Simulation summary

Within transition-state theory on rev-vdW-DF2//r²SCAN+rVV10, the reaction [C6H6N]* + Hf(NO3)4 → NO3* + [C6H6N]Hf(NO3)3 at a full inhibitor layer of aniline (bound by aniline → C6H6N* + ½ H2; 5.4 per nm²), less one molecule per cell, on clean Cu(111) surface (1.48 nm² slab cell, gas phase at 10 Pa) (remark: not checked against measurements; a higher saddle may lie on the way; a surface atom is drawn up, over an unknown barrier; an unconfirmed saddle; with estimated vibrations) is found to have a log10 of the net rate per site in s⁻¹, ignoring competing reactions (150 °C) of -29.5, a log10 of the net rate per site in s⁻¹, ignoring competing reactions (250 °C) of -24.1 and a log10 of the net rate per site in s⁻¹, ignoring competing reactions (350 °C) of -20.3.
The reaction Si-H* + BCl3 → Si-Cl* + BHCl2 on Si0.5Ge0.5(100)-(2×1), with one H on each dimer atom (1.22 nm² cell, gas at 10 Pa) was studied in transition-state theory on rev-vdW-DF2//r²SCAN+rVV10 (remark: this method missed its lab check on sticking probabilities; one random arrangement of the alloy; with estimated vibrations), where its log10 of the net rate per site in s⁻¹, ignoring competing reactions (150 °C) equals -3.8, its log10 of the net rate per site in s⁻¹, ignoring competing reactions (250 °C) equals -3.0, its log10 of the net rate per site in s⁻¹, ignoring competing reactions (350 °C) equals -2.5 and its log10 of the net rate per site in s⁻¹, ignoring competing reactions (450 °C) equals -2.0.
Within transition-state theory on r²SCAN+rVV10, the reaction Mo(PhEt)2 → C16H19Mo* + H* (by C-H scission; Mo(PhEt)2 = bis(ethylbenzene)molybdenum) at a full inhibitor layer of (dimethylamino)trimethylsilane (bound by SiMe3(NMe2) → SiC5H14N* + ½ H2; 2.0 per nm²), less one molecule per cell, on clean Mo(110) surface (1.54 nm² slab cell, gas phase at 10 Pa) (remark: not checked against measurements; a structure isn't fully relaxed; assumes that the H is carried off; with estimated vibrations) is found to have a log10 of the net rate per site in s⁻¹, ignoring competing reactions (150 °C) of 4.2, a log10 of the net rate per site in s⁻¹, ignoring competing reactions (250 °C) of 4.1 and a log10 of the net rate per site in s⁻¹, ignoring competing reactions (350 °C) of 4.1.
Within transition-state theory on r²SCAN+rVV10, the reaction Mo(NMe2)4 → Mo(NMe2)3* + NMe2* (Mo(NMe2)4 = tetrakis(dimethylamido)molybdenum) at a full inhibitor layer of bis(dimethylamino)dimethylsilane (bound by SiMe2(NMe2)2 → SiC4H12N* + C2H6N*; 1.3 per nm²), less one molecule per cell, on clean W(110) surface (1.48 nm² slab cell, gas phase at 10 Pa) (remark: not checked against measurements; the inhibitors move aside, over an unknown barrier; with estimated vibrations) is found to have a log10 of the net rate per site in s⁻¹, ignoring competing reactions (150 °C) of 4.2, a log10 of the net rate per site in s⁻¹, ignoring competing reactions (250 °C) of 4.1 and a log10 of the net rate per site in s⁻¹, ignoring competing reactions (350 °C) of 3.9.
Within transition-state theory on optB88-vdW//r²SCAN+rVV10, the reaction [C4H12NSi]* + Ru(PhEt)(Et-chd) → [C4H12NSi]Ru(PhEt)* + Et-chd (Ru(PhEt)(Et-chd) = (1-ethyl-1,4-cyclohexadiene)(ethylbenzene)ruthenium) at a full inhibitor layer of bis(dimethylamino)dimethylsilane (bound by SiMe2(NMe2)2 + H* → SiC4H12N* + C2H7N; 2.1 per nm²), less one molecule per cell, on amorphous SiO2 with 4.1 OH per nm² (1.45 nm² cell, gas at 10 Pa) (remark: not checked against measurements; a spectator ligand has slipped on or left its metal; from a constrained structure, not a true saddle; one patch of a glass that a learned potential made; the reference layer relaxed to a lower form; the slab has a lower form; the true top may be higher; with estimated vibrations) is found to have a log10 of the net rate per site in s⁻¹, ignoring competing reactions (150 °C) of -31.5, a log10 of the net rate per site in s⁻¹, ignoring competing reactions (250 °C) of -25.3 and a log10 of the net rate per site in s⁻¹, ignoring competing reactions (350 °C) of -21.6.
Within transition-state theory on rev-vdW-DF2//r²SCAN+rVV10, the reaction MoCl5 → MoCl4* + Cl* on clean Pt(111) surface (1.07 nm² slab cell, gas phase at 10 Pa) (remark: this method missed its lab check on sticking probabilities; includes a change of the surface's moments; its electronic state is in doubt; the product can fall back, so it assumes a further step that takes 1 s) is found to have a log10 of the net rate per site in s⁻¹, ignoring competing reactions (150 °C) of 1.0, a log10 of the net rate per site in s⁻¹, ignoring competing reactions (250 °C) of 0.9, a log10 of the net rate per site in s⁻¹, ignoring competing reactions (350 °C) of 0.8 and a log10 of the net rate per site in s⁻¹, ignoring competing reactions (450 °C) of 0.8.
The reaction O-[C3H9Si]* + MoO2Cl2 → O-MoOCl2(O[C3H9Si])* at a full inhibitor layer of (dimethylamino)trimethylsilane (bound by SiMe3(NMe2) + H* → SiC3H9* + C2H7N; 2.7 per nm²) on amorphous WO3 slab with a surface OH density of 4.1 per nm², modeling the native oxide on tungsten (1.46 nm² slab cell, gas phase at 10 Pa) was studied in transition-state theory on optB88-vdW//r²SCAN+rVV10 (remark: not checked against measurements; one patch of a glass that a learned potential made; the product can fall back, so it assumes a further step that takes 1 s; with estimated vibrations), where its log10 of the net rate per site in s⁻¹, ignoring competing reactions (250 °C) equals -13.8, its log10 of the net rate per site in s⁻¹, ignoring competing reactions (400 °C) equals -12.7 and its log10 of the net rate per site in s⁻¹, ignoring competing reactions (550 °C) equals -12.9.
The reaction O-H* + Ru(EtCp)2 → O-Ru(EtCp)* + EtCpH (Ru(EtCp)2 = bis(ethylcyclopentadienyl)ruthenium) on Mo native oxide, modeled as a-MoO3 with 4.1 OH/nm² (1.46 nm² slab cell, gas phase at 10 Pa) was studied in transition-state theory on r²SCAN+rVV10 (remark: this method missed its lab check on sticking probabilities; an electron probably moves on adsorption; its electronic state is in doubt; one patch of a glass that a learned potential made; the adsorbed molecule is an ion), where its log10 of the net rate per site in s⁻¹, ignoring competing reactions (150 °C) equals -4.8, its log10 of the net rate per site in s⁻¹, ignoring competing reactions (250 °C) equals -1.5, its log10 of the net rate per site in s⁻¹, ignoring competing reactions (350 °C) equals -0.9 and its log10 of the net rate per site in s⁻¹, ignoring competing reactions (450 °C) equals -0.9.
The reaction [C2H5O]* + Ru(tmm)(CO)3 → [C2H5O]Ru(tmm)(CO)2* + CO (Ru(tmm)(CO)3 = tricarbonyl(trimethylenemethane)ruthenium) at a full inhibitor layer of ethanol (bound by EtOH + OH* → C2H5O* + H2O; 4.1 per nm²), less one molecule per cell, on a-TiO2 with a surface OH coverage of 4.1 per nm² (1.46 nm² slab cell, gas phase at 10 Pa) was studied in transition-state theory on r²SCAN+rVV10 (remark: not checked against measurements; an unconfirmed saddle; one patch of a glass that a learned potential made; with estimated vibrations), where its log10 of the net rate per site in s⁻¹, ignoring competing reactions (150 °C) equals -13.5, its log10 of the net rate per site in s⁻¹, ignoring competing reactions (250 °C) equals -11.2 and its log10 of the net rate per site in s⁻¹, ignoring competing reactions (350 °C) equals -9.5.
Within transition-state theory on r²SCAN+rVV10, the reaction O-[C5H13O2Si]* + MoCl5 → O-MoCl4* + [C5H13O2Si]Cl at a full inhibitor layer of trimethoxy(propyl)silane (bound by Si(nPr)(OMe)3 + H* → SiC5H13O2* + CH4O; 1.8 per nm²) on TiN(111) terminated by a full O overlayer where the next N plane would sit, with one H per three O (1.62 nm² slab cell, gas phase at 10 Pa) (remark: not checked against measurements; each molecule is taken to wait as the bound ion; the adsorbed precursor is ionized, so this holds only at about one per cell; with estimated vibrations) is found to have a log10 of the net rate per site in s⁻¹, ignoring competing reactions (250 °C) of -9.4, a log10 of the net rate per site in s⁻¹, ignoring competing reactions (400 °C) of -4.3 and a log10 of the net rate per site in s⁻¹, ignoring competing reactions (550 °C) of -2.1.
Within transition-state theory on r²SCAN+rVV10, the reaction O-[C3H9Si]* + Ru(EtCp)2 → O-Ru(EtCp)* + [C3H9Si]EtCp (Ru(EtCp)2 = bis(ethylcyclopentadienyl)ruthenium) at a full inhibitor layer of (dimethylamino)trimethylsilane (bound by SiMe3(NMe2) + H* → SiC3H9* + C2H7N; 2.8 per nm²) on Cu2O(100) with 5.6 bridging OH per nm² (a model of copper's native oxide) (1.43 nm² cell, gas at 10 Pa) (remark: not checked against measurements; from a constrained structure, not a true saddle; the final products' energy is unknown; with estimated vibrations) is found to have a log10 of the net rate per site in s⁻¹, ignoring competing reactions (150 °C) of -59.1, a log10 of the net rate per site in s⁻¹, ignoring competing reactions (250 °C) of -47.9 and a log10 of the net rate per site in s⁻¹, ignoring competing reactions (350 °C) of -40.2.
The reaction [C5H7O2]* + Mo(PhEt)2 → [C5H7O2]Mo(PhEt)* + PhEt (Mo(PhEt)2 = bis(ethylbenzene)molybdenum) at a full inhibitor layer of acetylacetone (enol) (bound by Hacac + NH2* → C5H7O2* + NH3; 3.4 per nm²) on a-Si3N4 slab terminated by NH2 (4.3 nm⁻²) and NH (4.3 nm⁻²) (1.16 nm² slab cell, gas phase at 10 Pa) was studied in transition-state theory on rev-vdW-DF2//r²SCAN+rVV10 (remark: not checked against measurements; from a constrained structure, not a true saddle; its edge-sharing tetrahedra may be unusually reactive; its electronic state is in doubt; one patch of a glass that a learned potential made; the products lie above the transition state; the slab has a lower form; with estimated vibrations), where its log10 of the net rate per site in s⁻¹, ignoring competing reactions (150 °C) equals -17.1, its log10 of the net rate per site in s⁻¹, ignoring competing reactions (250 °C) equals -14.4 and its log10 of the net rate per site in s⁻¹, ignoring competing reactions (350 °C) equals -12.6.
Within transition-state theory on r²SCAN+rVV10, the reaction Ge2H6 → GeH2(GeH3)* + H* on H-passivated Ge(100)-2×1 with each dimer atom bonded to one H (1.28 nm² slab cell, gas phase at 10 Pa) (remark: this method missed its lab check on sticking probabilities; with estimated vibrations) is found to have a log10 of the net rate per site in s⁻¹, ignoring competing reactions (150 °C) of -17.8, a log10 of the net rate per site in s⁻¹, ignoring competing reactions (250 °C) of -14.1, a log10 of the net rate per site in s⁻¹, ignoring competing reactions (350 °C) of -11.6 and a log10 of the net rate per site in s⁻¹, ignoring competing reactions (450 °C) of -9.8.
The reaction [C5H7O2]* + Ru(tmm)(CO)3 → [C5H7O2]Ru(tmm)(CO)2* + CO (Ru(tmm)(CO)3 = tricarbonyl(trimethylenemethane)ruthenium) at a full inhibitor layer of acetylacetone (enol) (bound by Hacac + OH* → C5H7O2* + H2O; 3.0 per nm²) on hydroxylated m-ZrO2(-111) surface (4.5 bridging OH/nm²) (1.33 nm² slab cell, gas phase at 10 Pa) was studied in transition-state theory on HSE06-D3(BJ)//r²SCAN+rVV10 (remark: not checked against measurements; from a constrained structure, not a true saddle; the final products' energy is unknown; with estimated vibrations), where its log10 of the net rate per site in s⁻¹, ignoring competing reactions (150 °C) equals -56.5, its log10 of the net rate per site in s⁻¹, ignoring competing reactions (250 °C) equals -45.8 and its log10 of the net rate per site in s⁻¹, ignoring competing reactions (350 °C) equals -38.5.
Within transition-state theory on optB88-vdW//r²SCAN+rVV10, the reaction Si-H* + SiMe3(NMe2) → Si-NMe2* + SiHMe3 (SiMe3(NMe2) = (dimethylamino)trimethylsilane) on hydrogen-terminated silicon (110) surface with one H atom on each topmost Si (1.25 nm² slab cell, gas phase at 10 Pa) (remark: r2SCAN+rVV10 missed its lab check on sticking probabilities; with estimated vibrations) is found to have a log10 of the net rate per site in s⁻¹, ignoring competing reactions (150 °C) of -24.7, a log10 of the net rate per site in s⁻¹, ignoring competing reactions (250 °C) of -20.5, a log10 of the net rate per site in s⁻¹, ignoring competing reactions (350 °C) of -17.6 and a log10 of the net rate per site in s⁻¹, ignoring competing reactions (450 °C) of -15.5.
Within transition-state theory on r²SCAN+rVV10, the reaction O-[C3H7Cl2Si]* + MoCl5 → O-MoCl4* + [C3H7Cl2Si]Cl at a full inhibitor layer of trichloro(propyl)silane (bound by Si(nPr)Cl3 + H* → SiC3H7Cl2* + HCl; 2.7 per nm²), less one molecule per cell, on amorphous Al2O3 with 7.2 OH per nm² (1.11 nm² cell, gas at 10 Pa) (remark: not checked against measurements; an unconfirmed saddle; one patch of a glass that a learned potential made; the slab has a lower form; with estimated vibrations) is found to have a log10 of the net rate per site in s⁻¹, ignoring competing reactions (250 °C) of -4.2, a log10 of the net rate per site in s⁻¹, ignoring competing reactions (400 °C) of -3.5 and a log10 of the net rate per site in s⁻¹, ignoring competing reactions (550 °C) of -3.1.